{"compound": "amorphous multicomponent oxide with In, Ga and Zn cations in a mole ratio of 3:2:1", "system": "O atom (bonded to 2 In, 1 Ga and 1 Zn; 2.67 Å from the defect) at interstitial H (charge -1; as a hydroxyl; nearest metals In at 2.6 Å, In at 2.7 Å, In at 2.9 Å, In at 2.9 Å and Ga at 3.2 Å)", "method": "HSE06 on r²SCAN geometries", "remark": "such values missed their lab check; a learned potential made the glass; it may ionize in a larger cell; metals trap two of the electrons, and in HSE06 such forms are almost never as stable as charge +1", "NQCC C_Q for ¹⁷O [MHz]": -3.19}